DFT results

We ran HSE06@PBE on a (10-10) film of CdSe (about 11 Å thick, with S for the outermost Se) and found that its calculated energy band gap is 2.1 eV.
When Hf2TiSi2 (#127) is calculated with hybrid DFT (HSE06), the calculated energy band gap is 0.0 eV.